| Formula | Symmetry | System | Functional | net spin moment [μB per atom] |
|---|---|---|---|---|
| AlVHf2 | P4/mmm | same cell size and shape as Hf2VIn | PBEsol | 0.07 |
| BaMo2O4 | I41/amd | - | HSE06 | 0.00 |